DFT results

According to r²SCAN+SOC, P substituting for S (next to 3 Al and 1 Zn) in ZnAl5S8 [F-43m] (1 in 32) (remark: doubtful) has a substitution energy of 0.44 eV.
At the PBEsol level, the (010) surface of RbSnCl₃ (rubidium tin trichloride) [Amm2, No. 38] (11.4 Å thin film) (remark: doubtful: the cells may differ in a second way, such as a distortion that only some of them made, so their differences needn't come from the stated change) shows a conduction band minimum below the vacuum level of 3.14 eV.
At the r²SCAN+D3(BJ) level, neutral V(O) (site 3 of 7) in Rb₂Ti₆O₁₃ (rubidium hexatitanate) [C2/m, No. 12] (42-atom simulation cell, with respect to the elemental phases) shows an E_f of 6.09 eV.
According to HSE06, As(Te) (site 2 of 2) in NbWSe₃Te [P3m1, No. 156] (1/6 substitution) has a density of states within about 0.4 eV of the Fermi energy of 0.478 states/eV per atom.
According to r²SCAN, Hf₅TiMo₂C₄N₄ [C2, No. 5] has a volume per atom of 11.3 Å^3/atom.
At the HSE06 level, Ba₃ZnNi₂O₆ [C2, No. 5] shows an arithmetic mean of the Voigt and Reuss shear moduli of 35.49 GPa, a Young's modulus E in the Hill approximation of 94.21 GPa, a maximum local spin moment of 1.659 Bohr magnetons, a mixing enthalpy with respect to P3121 BaZnO₂ and P3121 BaNiO₂ of 2.514 meV/atom, a VRH Poisson's ratio of 0.327 and a longitudinal sound speed in the polycrystalline material of 4.911 km s⁻¹.
According to HSE06, the IrZn₈(100) surface [I4/mmm, No. 139] (12.2 Å thin film) has a work function Φ of 3.86 eV.
According to SCAN+rVV10, the (110) surface of Pd4CuAl3 [P4/mmm] (10.7 Å film) (remark: doubtful: it includes the strain energy of another functional's geometry) has a surface energy of 1.69 J/m^2.
According to HSE06, a 2D slab of AgCrP₂S₆ (silver chromium thiophosphate) [P2/c, No. 13] (1L) (remark: not the ground state; doubtful) has a hole effective mass m_h* harmonically averaged over directions of 2.024 mₑ.
At the r²SCAN level, TaAlCo3Cu [R3m] shows a density ρ of 9.885 g/cm^3, a mean NN distance of 2.488 Å, a unit cell dimension a of 4.713 Å, a lattice parameter c of 11.75 Å, an average bond length from Co to its 6 closest atoms of 2.366 Å and an average bond length from Cu to its 6 closest atoms of 2.384 Å.
At the r²SCAN level, S(O) in LuScO₂ [R-3m, No. 166] (6.25% S doping) shows a unit cell dimension a of 3.489 Å, a lattice parameter c of 18.63 Å, an average of the 4 shortest interatomic distances from the doping site of 2.482 Å and an atomic volume change ΔΩ/Ω_0 of 3.196 %.
According to r²SCAN+D3(BJ), the Cd₄HgSe₂Te₃(010) surface [R3m, No. 160] (4.5 Å thin film) has an ionization potential of 5.65 eV.
At the r²SCAN+rVV10 level, Co₂AgNi₆Cu₆ [Fmm2, No. 42] (remark: doubtful: it includes the strain energy of another functional's geometry) shows a formation energy per atom of 0.10 eV/atom.
At the r²SCAN+SOC level, the Ti₂Ru₃Sb₂(11-20) surface [R3m, No. 160] (6.5 Å thin film) (remark: doubtful: it includes the strain energy of another functional's geometry) shows a surface energy of 1.82 J/m^2.
At the PBEsol level, SrGeF6 [Fm-3m] (remark: without LO-TO splitting) shows a top zone-centre optical mode of 635 1/cm.
At the HSE06 level, the (001) surface of Bi₂O₂Se (bismuth oxyselenide) [C2/c, No. 15] (8.6 Å thin film) shows a calculated E_g (direct) of 2.848 eV.